Computed values

Pb6Te3SeS2 (space group Pmmm) was studied in r2SCAN, where its volume equals 31.3 Å^3/atom.